First-principles data

DFT-PBEsol predicts that D022 TiAl3 (space group I4/mmm, no. 139) (at 4.5 GPa) has a lattice parameter a of 3.769 angstrom, a lattice parameter c of 8.445 angstrom, a crystal density of 3.565 g/cm^3, a mean NN distance of 2.665 angstrom, a minimum distance from Ti to its nearest neighbors of 2.665 angstrom and a largest Ti–ligand distance in the first coordination shell of 2.830 angstrom. In the lab, TiAl3 (tI8, I4/mmm) at ambient pressure shows a = 3.85 Å. In the lab, TiAl3 (I4/mmm) at ambient pressure shows a density of 3.4 g/cm³.

DFT-PBEsol predicts that Ru2RhPt (space group P3m1, no. 156) (-1.2% [1-100] uniaxial strain) has a lattice parameter a of 2.682 angstrom, a lattice parameter c of 17.52 angstrom, a crystal density of 15.11 g/cm^3, a mean NN distance of 2.634 angstrom, a minimum distance from Ru to its nearest neighbors of 2.589 angstrom and a largest Ru–ligand distance in the first coordination shell of 2.740 angstrom.

DFT-PBEsol gives Fe3CoPdNi (space group Amm2, no. 38) (+0.75% [001] uniaxial strain) a lattice parameter a of 3.556 angstrom, a unit-cell parameter b of 3.626 angstrom, a lattice parameter c of 10.83 angstrom, a crystal density of 9.312 g/cm^3, a mean NN distance of 2.486 angstrom and a minimum distance from Pd to its nearest neighbors of 2.540 angstrom.

rev-vdW-DF2 gives GeBi3SbTe7 (space group P3m1) (-1.5% biaxial strain in the (0001) plane) a lattice parameter a of 4.302 angstrom, a lattice parameter c of 24.32 angstrom, a crystal density of 7.304 g/cm^3, a mean NN distance of 3.050 angstrom, a minimum distance from Bi to its nearest neighbors of 3.063 angstrom and a largest Bi–ligand distance in the first coordination shell of 3.264 angstrom.

DFT-PBEsol predicts that Mg5CdO6 (space group C2/m, no. 12) (+1.5% isotropic strain within the (001) plane) has a lattice parameter a of 16.11 angstrom, a unit-cell parameter b of 3.083 angstrom, a lattice parameter c of 5.259 angstrom, a crystal density of 4.460 g/cm^3, a mean NN distance of 2.128 angstrom and a minimum distance from Cd to its nearest neighbors of 2.276 angstrom.

DFT-PBE predicts that Ni3AgCu2Bi2 (space group Pmm2, no. 25) (-1.6% [010] uniaxial strain) has a lattice parameter a of 4.247 angstrom, a unit-cell parameter b of 5.861 angstrom, a lattice parameter c of 5.226 angstrom, a crystal density of 10.58 g/cm^3, a mean NN distance of 2.624 angstrom and a minimum distance from Cu to its nearest neighbors of 2.515 angstrom.

DFT-PBE predicts that Li2Mg4PtNi (space group R-3m) has a lattice parameter a of 4.520 angstrom, a lattice parameter c of 22.12 angstrom, a crystal density of 4.645 g/cm^3 and a mean NN distance of 2.747 angstrom.

DFT-PBEsol predicts that SnGe2Te3 (space group P-3m1, no. 164) (-2% isotropic strain within the (0001) plane) has a lattice parameter a of 4.167 angstrom, a lattice parameter c of 10.66 angstrom, a crystal density of 6.700 g/cm^3, a mean NN distance of 2.963 angstrom, a minimum distance from Sn to its nearest neighbors of 3.102 angstrom and a largest Sn–ligand distance in the first coordination shell of 3.102 angstrom.

DFT-PBE predicts that Ta3Nb4N7 (space group I4/mmm) (-2% biaxial strain in the (001) plane) has a lattice parameter a of 3.047 angstrom, a lattice parameter c of 31.80 angstrom, a crystal density of 11.39 g/cm^3, a mean NN distance of 2.168 angstrom, a minimum distance from Nb to its nearest neighbors of 2.172 angstrom and a largest Nb–ligand distance in the first coordination shell of 2.404 angstrom.

DFT-PBEsol predicts that TiMo (space group Cmmm) has a lattice parameter a of 3.132 angstrom, a unit-cell parameter b of 4.627 angstrom, a lattice parameter c of 4.249 angstrom, a crystal density of 7.756 g/cm^3, a mean NN distance of 2.639 angstrom and a minimum distance from Mo to its nearest neighbors of 2.639 angstrom.

DFT-PBEsol gives WMoO6 (space group I4/mmm, no. 139) (at 5 GPa) a lattice parameter a of 5.334 angstrom, a lattice parameter c of 15.10 angstrom, a crystal density of 5.809 g/cm^3, a mean NN distance of 1.871 angstrom, a minimum distance from O to its nearest neighbors of 1.861 angstrom and a largest O–ligand distance in the first coordination shell of 1.918 angstrom.

DFT (LDA) gives CsKO (space group F-43m) (-0.8% biaxial strain in the (111) plane) a lattice parameter a of 6.600 angstrom, a crystal density of 4.346 g/cm^3, a mean NN distance of 2.837 angstrom, a minimum distance from O to its nearest neighbors of 2.829 angstrom, a largest O–ligand distance in the first coordination shell of 2.943 angstrom and a relative change in the (111) interplanar spacing of 1.850 %.

DFT-r2SCAN gives GeSiCSn (space group Cm, no. 8) a lattice parameter a of 13.50 angstrom, a unit-cell parameter b of 3.124 angstrom, a lattice parameter c of 7.163 angstrom, a crystal density of 5.239 g/cm^3, a mean NN distance of 2.089 angstrom and a β (conventional cell) of 103.7 degrees.

DFT-PBEsol gives AuCu5I6 (space group P3m1, no. 156) (-1% isotropic strain within the (11-20) plane) a lattice parameter a of 4.227 angstrom, a lattice parameter c of 21.00 angstrom, a crystal density of 6.451 g/cm^3, a mean NN distance of 2.586 angstrom, a minimum distance from Cu to its nearest neighbors of 2.565 angstrom and a largest Cu–ligand distance in the first coordination shell of 2.594 angstrom.

DFT-r2SCAN gives HfZrTiN3 (space group Imm2) (-0.8% uniaxial strain along [100]) a lattice parameter a of 3.135 angstrom, a unit-cell parameter b of 4.470 angstrom, a lattice parameter c of 9.502 angstrom, a crystal density of 8.969 g/cm^3, a mean NN distance of 2.199 angstrom and a minimum distance from Zr to its nearest neighbors of 2.235 angstrom.

DFT-PBEsol gives HgZn3S4 (space group P3m1) a lattice parameter a of 3.858 angstrom, a lattice parameter c of 12.83 angstrom, a crystal density of 5.272 g/cm^3, a mean NN distance of 2.344 angstrom, a minimum distance from Hg to its nearest neighbors of 2.497 angstrom and a largest Hg–ligand distance in the first coordination shell of 2.504 angstrom.